Simulation summary

Task: estimate the HSE06 result for a neutral Si vacancy (site 1 of 7) in Sn3Si7 (Imm2) (30-atom cell).
Answer: average DOS within approximately ±0.4 eV of the Fermi level 0.165 states/eV per atom

Task: estimate the r²SCAN+D3(BJ) result for Zr replacing Y (Zr_Y) in trigonal Sc2Y (P-3m1, No. 164) (1 in 9).
Answer: average DOS within approximately ±0.4 eV of the Fermi level 1.602 states/eV per atom

Q: What does HSE06 give for a neutral Ru-on-Hf antisite defect (Ru_Hf) (13-fold site) in hexagonal Hf6In2Ru (P-62m, No. 189) (27-atom cell)?
A: The average DOS within approximately ±0.4 eV of the Fermi level is 0.640 states/eV per atom.

Q: What does SCAN give for VSe (Pnma)?
A: The average DOS within approximately ±0.4 eV of the Fermi level is 0.758 states/eV per atom.